First-principles data

Within HSE, Nb3HfCN3 (#107) is found to have an E_form of -1.13 eV/atom.